Computed values

Task: estimate the PBEsol result for O9SnSr3Ti2 in P-3m1 (-3.6% uniaxial strain parallel to [11-20]).
Answer: calculated E_gap 2.52 eV

Task: estimate the HSE03 result for SrCuGe in P63/mmc.
Answer: average volume per atom 23.9 Å³ per atom

Task: estimate the LDA result for C4MgSr in Cmmm.
Answer: electron effective mass m* 0.50 m_e

Task: estimate the HSE12 result for Ga3AlP3As in Cm.
Answer: calculated minimum direct band gap 2.657 eV